We ran HSE06 on triclinic Sr4BiTaV6O22 (space group P1) and found that its computed direct gap E_g^dir is 1.66 eV. When the (130) surface of orthorhombic Mo3CoB3 (space group Cmcm) is calculated with the study of adsorption in BEEF-vdW (on RPBE's structures), the BEEF-vdW ensemble spread of the H* binding energy is 0.06 eV, the Bayesian error estimate for the CO adsorption energy (BEEF-vdW) is 0.17 eV and the BEEF-vdW error estimate for the adsorption energy of H relative to that of CO is 0.14 eV. We ran r²SCAN on NaCd (space group Fd-3m) and found that its rigidity modulus is 11 GPa and its Young's modulus of elasticity is 29 GPa. When the (0001) surface of α-Al2O3 (space group R-3c) is calculated with r2SCAN+rVV10, the E_surf is 2.1 J m⁻². As measured, Al2O3 (R-3c) has a mean surface energy of 1 J/m² (from equilibrium with liquid nickel, sessile drop).